Formula & Symmetry & System & Method & Remark & Result \\
\hline
RhSeBr & P3m1 & - & LDA & - & lowest optical phonon at the zone centre (negative if imaginary) 135.3 cm⁻¹ \\
HgZn4Se4Te & R3m & - & PBEsol & - & volume 24.6 Å³ per atom \\
PdIn$_{5}$ & P4/mmm & +1.5% [110] uniaxial strain, lateral dimensions fixed & HSE06 & - & computed band gap 0.00 eV \\
Pd$_{7}$Ge & Fm$\bar{3}$m & under biaxial strain of +1.2% in the (001) plane & GFN1-xTB (tight binding) & - & volume 15.4 Å³ per atom \\
Pt$_{8}$Ag & I4/mmm & - & SevenNet-l3i5 (machine-learned potential) & - & volume 15.9 Å³ per atom \\
Li3BiS4 & I4/mmm & - & optB88-vdW & - & density of states within about 0.2 eV of the Fermi level 0.752 states/eV per atom \\
Cu5Pd & P4/mmm & - & r²SCAN & - & density of states within about 0.2 eV of the Fermi level 0.329 states/eV per atom \\
K$_{2}$Cu$_{2}$TiSe$_{4}$ & C222 & - & B3PW91 & - & computed band gap 2.71 eV \\
Al$_{2}$Ga$_{3}$N$_{3}$As$_{2}$ & C2 & under biaxial strain of +3% in the (001) plane & r²SCAN & - & computed band gap 1.31 eV \\
Cs$_{3}$H$_{2}$F & I4/mmm & - & r2SCAN+D3(BJ) & - & computed band gap 2.97 eV \\
Mg$_{2}$MnIBr$_{5}$ & Cm & ferromagnetic (010) planes stacked antiferromagnetically & r2SCAN+rVV10 & - & largest spin moment on one atom 4.593 μB; energy relative to the ferromagnetic start 0.22 meV per Mn atom \\
Au$_{2}$CdSiSe$_{3}$Te & Cm & P = 0.5 GPa & r²SCAN & - & shear modulus (Hill average) 12.86 GPa; Young's modulus (Hill average) 34.11 GPa; Poisson's ratio (Hill average) 0.326; longitudinal speed of sound in a polycrystal 2.636 km/s; transverse speed of sound in a polycrystal 1.339 km/s \\
ZnAg3 & Pm-3m & - & WC & - & volume 16.1 Å³ per atom \\
Nb$_{2}$TiGeC$_{4}$ & P3m1 & - & MACE-MPA-0 (machine-learned potential) & - & bulk modulus 154 GPa \\
TiPt2Se6 & C2/m & - & r2SCAN+rVV10 & doubtful & mean electron mass 0.43 electron masses \\
In$_{4}$Al$_{3}$Sb$_{2}$As$_{5}$ & R3m & under biaxial strain of -2.4% in the (10$\bar{1}$0) plane & PET-OMat-S (machine-learned potential) & - & volume 27.9 Å³ per atom \\